We ran r2SCAN on HSE06 geometries on a missing Zr atom in baddeleyite (zirconium oxide) (charge -1, spin 1/2, about C1 symmetry, nucleus: Zr with 7 O at 1.92 to 2.75 Å, 2.75 Å from the atom with the most spin) (remark: the state is in doubt; the isotropic part is numerically unsure by about 3 MHz; the isotropic part lacks core polarization; in a test radical the isotropic part was over 25% off the all-electron value) and found that its ⁹¹Zr Fermi contact term A<sub>iso</sub> is 2.56 MHz.